Computed values

When the etch step (*O)3Si(CH3) + H2O(g) → (*O)3Si(OH) + CH4(g) (H2O replacing CH3) on single-silanol-terminated (101) surface of α-cristobalite SiO2 with a hydroxyl density of 4.9 nm⁻² (1.63 nm² cell) is calculated with HSE06-D3(BJ)//r2SCAN+rVV10 (remark: not checked against measurements), the energy change on adsorption of the intact reactant (negative if bound) is -0.71 eV, the E_rxn (non-interacting products minus non-interacting reactants) is -1.07 eV, the reaction energy from separated reactants to adsorbed products is -1.24 eV and the desorption energy E_des of the volatile product is 0.17 eV.

When the etch step (*Ge)(*Si)(*SiF)SiF + HF(g) → (*Ge)(*Si)SiF2 + *SiHF (HF breaking the Si-Si dimer bond; Ge in place of one of the site's Si neighbours) on Si(100)-(2×1), with one F on each dimer atom (1.18 nm² cell) is calculated with r2SCAN+rVV10 (remark: not checked against measurements), the energy of adsorption before the reaction step (negative if bound) is -0.42 eV and the reaction energy relative to the separated reactants is -1.70 eV.